First-principles data

Compound & Case & Theory & Smallest-magnitude principal value of the ¹⁷O hyperfine tensor [MHz] & ¹⁷O HFC principal value A$_{ii}$ (second largest in magnitude) [MHz] & ¹⁷O principal hyperfine coupling constant (largest in magnitude) [MHz] & Core correction A$_{1c}$ to the ¹⁷O Fermi-contact hyperfine coupling [MHz] \\
\hline
monoclinic hafnium(IV) oxide & osmium-for-hafnium substitution, charge 0, spin 1, about C1 symmetry, nucleus: O with 1 Os at 2.01 Å and 2 Hf at 2.11 to 2.16 Å, 2.01 Å from the atom with the most spin & HSE06 & 2.73 & 6.00 & -14.5 & 4.71 \\
sapphire (aluminum(III) oxide) & hafnium-for-aluminum substitution adjacent to a zinc-for-aluminum substitution, charge -1, spin 1/2, about C1 symmetry, nucleus: O with 3 Al at 1.81 to 1.94 Å and 1 Hf at 2.08 Å, 2.08 Å from the atom with the most spin & HSE06 & 8.64 & -9.15 & 9.81 & 2.88 \\